First-principles data

wurtzite GaAs [P63mc], (11-20) surface, 6.0 Å film by PET-OMat-S (machine-learned potential) -> surface energy γ 0.52 J m-2 [experiment: GaAs (F-43m): surface energy = 0.76 J/m² (single crystal, (110) face, double cantilever beam)]
alumotantite (aluminum tantalate), (010) surface plane, d_slab = 16.9 Å by PBE (remark: doubtful: it includes the strain energy of another functional's geometry) -> surface energy γ 1.20 J m-2
Ta₂WSi₆ (tantalum tungsten silicide) [C222, orthorhombic], (001) surface plane, d_slab = 13.1 Å by PBE (remark: doubtful: it includes the strain energy of another functional's geometry) -> surface energy γ 2.17 J m-2
AuGaSTe [R3m], (11-20) surface, 8.5 Å film by MS2 (remark: doubtful: it includes the strain energy of another functional's geometry) -> surface energy γ 0.08 J m-2
Ni-Cu-Al compound Ni₃Cu₃Al₂ [R-3m, rhombohedral], (11-20) surface plane, d_slab = 8.1 Å by PBE -> surface energy γ 1.63 J m-2
ordered GaP₀.₄As₀.₆ [Imm2, orthorhombic], (100) surface plane, d_slab = 7.9 Å by WC (remark: doubtful: it includes the strain energy of another functional's geometry) -> surface energy γ 0.77 J m-2
GaAl4P5 [I-4], (100) surface, 13.1 Å film by PBEsol+D3(BJ) (remark: doubtful: it includes the strain energy of another functional's geometry) -> surface energy γ 1.81 J m-2
alpha-Sr₂VO₄, (001) surface plane, d_slab = 19.2 Å by SevenNet-0 (machine-learned potential) -> surface energy γ 0.60 J m-2
rock-salt RbH [Fm-3m], (110) surface, 12.6 Å film by TPSS (remark: doubtful: it includes the strain energy of another functional's geometry) -> surface energy γ 0.24 J m-2
Sc3AlIn2N6 [C2/m], (100) surface, 4.7 Å film by MACE-MPA-0 (machine-learned potential) -> surface energy γ 1.86 J m-2
CoCu [P-6m2], (11-20) surface, 8.6 Å film by LDA -> surface energy γ 2.90 J m-2
Ag-Cu-Ni-Sn compound AgCuNiSn [F-43m, cubic], (110) surface plane, d_slab = 4.4 Å by PBE -> surface energy γ 0.80 J m-2
Mg₂SnSiN₄ [I-4, tetragonal], (100) surface plane, d_slab = 4.7 Å by PBEsol -> surface energy γ 1.61 J m-2
sodium selenate (Na₂SeO₄) [Fddd, orthorhombic], (010) surface plane, d_slab = 10.4 Å by MACE-MPA-0+D3(BJ) (machine-learned potential) -> surface energy γ 0.66 J m-2
lautite (CuAsS) [Pnma, orthorhombic], (001) surface plane, d_slab = 10.7 Å by r2SCAN (remark: doubtful: it includes the strain energy of another functional's geometry) -> surface energy γ 1.06 J m-2
bcc Fe [Im-3m], (001) surface, 10.1 Å film by PBE (remark: doubtful: it includes the strain energy of another functional's geometry) -> surface energy γ 2.51 J m-2 [experiment: Fe (bcc, Im-3m): mean surface energy = 2.1 J/m²]
CdMnSSe [R3m, rhombohedral], (11-20) surface plane, d_slab = 7.6 Å by LDA (remark: not the ground state; doubtful: it includes the strain energy of another functional's geometry) -> surface energy γ 0.74 J m-2
HfTi₂N₂O [I4mm, tetragonal], (110) surface plane, d_slab = 6.5 Å by LDA -> surface energy γ 1.59 J m-2
ordered Ga₀.₅Al₀.₅N [P3m1, trigonal], (11-20) surface plane, d_slab = 4.7 Å by PET-OMat-S (machine-learned potential) -> surface energy γ 2.02 J m-2
ferroelectric orthorhombic zirconia, (100) surface plane, d_slab = 7.8 Å by r2SCAN (remark: doubtful: it includes the strain energy of another functional's geometry) -> surface energy γ 1.41 J m-2 [experiment: ZrO2 (amorphous): mean surface energy = 0.7 J/m² (surface enthalpy, derived from experimental data)]
gamma-nickel, (001) surface plane, d_slab = 5.2 Å by PBEsol -> surface energy γ 2.63 J m-2 [experiment: Ni (Fm-3m): mean surface energy = 1.9 J/m² (solid-vapour, near melting point)]
zinc-blende AlAs [F-43m], (110) surface, 4.0 Å film by r2SCAN -> surface energy γ 0.69 J m-2
MnZnTe₂ (manganese zinc telluride) [P-3m1, trigonal], (10-10) surface plane, d_slab = 7.1 Å by MACE-MPA-0 (machine-learned potential) -> surface energy γ 0.17 J m-2
RuIrGe₂ (ruthenium iridium germanide) [Pmn2₁, orthorhombic], (010) surface plane, d_slab = 17.6 Å by PET-MAD-S 1.6 (machine-learned potential) -> surface energy γ 2.23 J m-2
HfZr₂N₃ (hafnium zirconium nitride) [Immm, orthorhombic], (001) surface plane, d_slab = 19.3 Å by PBEsol -> surface energy γ 2.83 J m-2
TiNiSi₂ (titanium nickel silicide) [Pmn2₁, orthorhombic], (100) surface plane, d_slab = 5.7 Å by PBEsol -> surface energy γ 1.68 J m-2
NiAl2 [P-3m1], (10-10) surface, 12.0 Å film by EAM (force field) -> surface energy γ 1.30 J m-2
MnP-type NiSi [Pnma], (001) surface, 14.1 Å film by PBE -> surface energy γ 1.91 J m-2
Sn₄As₃ (tin arsenide) [R-3m, rhombohedral], (10-11) surface plane, d_slab = 10.6 Å by PBEsol -> surface energy γ 0.59 J m-2
yttrium orthovanadate (YVO₄) [I4₁/amd, tetragonal], (110) surface plane, d_slab = 5.0 Å by LDA+U (remark: doubtful: it includes the strain energy of another functional's geometry) -> surface energy γ 1.04 J m-2
Hf2ZrC3 [P-3m1], (10-10) surface, 5.7 Å film by PET-OMat-S (machine-learned potential) -> surface energy γ 3.48 J m-2
Ga₃PAsSb [P3m1, trigonal], (11-20) surface plane, d_slab = 6.2 Å by WC (remark: doubtful: it includes the strain energy of another functional's geometry) -> surface energy γ 0.64 J m-2